Crystal & Symmetry & System & Method & Remark & A_iso(⁶⁹Ga) [MHz] & ⁶⁹Ga anisotropic hyperfine parameter b (A∥ = a + 2b) [MHz] \\
\hline
wurtzite GaN & P63mc & Ag on Ga's site, charge 0, spin 1, about Cs symmetry, nucleus: Ga with 4 N at 1.94 to 1.95 Å, 1.94 Å from the atom with the most spin, mean of 2 alike, the lower in axial coupling's size of 2 such & r2SCAN on HSE06 geometries & the isotropic part lacks core polarization; in a test radical the isotropic part was over 25% off the all-electron value & -32.3 & -0.43 \\